FeMnV2 (Fm-3m)
functional: SevenNet-0 (machine-learned potential)
volume: 12 Å³/atom

InPd2Ti (P4/mmm)
functional: HSE06
calculated band gap: 0.0 eV